DFT results

iridium was studied in PET-OMAD-S (machine-learned potential), where its longitudinal speed of sound in a polycrystal equals 5.675 km/s, its transverse speed of sound in a polycrystal equals 3.382 km/s and its elastic Debye temperature equals 462.1 K. As measured, it has a longitudinal speed of sound of 5.444 km/s (298 K, quasi-isotropic), a transverse speed of sound of 3042 m/s (polycrystal, 293 K) and a Debye temperature of 420 K (calorimetric, limit T to 0 K).